Crystal; Space group; Case; Method; Result
WO3; P21/c; interstitial O; the study of a defect in HSE06 (with r2SCAN's lattice and size correction); "HSE06 donor charge transition level below the conduction band minimum 1.54 eV; HSE06 defect acceptor level above the VBM 2.58 eV; HSE06 energy separation between the deepest defect level and the nearest band edge 1.53 eV"
orthorhombic Cu2 Sn1 Th2; Cmmm, #65; -; r2SCAN meta-GGA; incompressibility 88 GPa
orthorhombic Gd1 In1 O3(111) slab; Ibca, #73; -; r2SCAN meta-GGA; surface energy σ 0.89 J/m2
monoclinic Fe2 Nb5 Se20 V1; Pm, #6; -; r2SCAN+rVV10; "energy per unit area required to peel a layer from the bulk 24.0 meV/Å^2; E_exf (no vdW term) 5.56 meV/Å^2"